We ran r²SCAN+rVV10 on Zn(0001) on GeSb2Te4(0001) (remark: this method failed a lab check: work of separation) and found that its work of separation is 0.48 J/m².